Calculated properties

The (101) surface of MgZr5Zn4 in P4/mmm (9.7 Å film) was studied in PET-OMAD-S (machine-learned potential), where its γ_surf equals 1.7 J m⁻².